DFT results

HSE06 run on Pr2NBr2F (Ibam, #72) (remark: 4f levels left out) finished: calculated direct band gap = 3.55 eV
r²SCAN run on Na2PtO2(011) (Immm, #71) finished: surface energy σ = 0.60 J m⁻²
r²SCAN run on Tb4C2N (C2/m, #12) finished: bulk modulus B0 = 96 GPa
r2SCAN+U run on M'-LuTaO4 (P2/c, #13) finished: net spin moment = 0.00 μB/atom
r²SCAN run on MgMnTe2 (R-3m) finished: net spin moment = 0.00 μB/atom
HSE06 run on MgZn4Te5 (I-4), temperature: 300 finished: component of the lattice thermal conductivity tensor along c at 300 K (DFT-HSE06, BTE) = 14.08 W/mK
r²SCAN run on HfZr5N6(131) (C2/m, #12) finished: surface energy σ = 1.58 J m⁻²
r²SCAN run on Sc2S (P4/nmm, #129) finished: cell volume per atom = 20.6 Å³/atom
Meep, on r2SCAN run on face-centered cubic Au finished: WGP ER (λ = 365 nm) = 20.9 dB, wire grid polarizer transmission (365 nm) = 64 %
optB86b-vdW run on Y2C electride (R-3m) finished: crystal density = 4.67 g/cm^3
DD-RSH-CAM with spin-orbit coupling run on AgMgGaSe3 (Cc) finished: calculated DD-RSH-CAM Eg(min. direct) − Eg(fundamental) = 0.00 eV
r²SCAN run on Li4TiO4 (Cmcm, #63) finished: degree of cancellation of the positive thermal expansivity contribution by negative-γ phonon modes at T = 300 K (r2SCAN meta-GGA) = 0.00 %, fully quasi-harmonic mean linear thermal expansivity at T = 300 K computed with r2SCAN = 16.1 10⁻⁶/K, Young's modulus times the square of the r2SCAN mean linear thermal expansion coefficient at 300 K = 26.7 J/(m³ K²)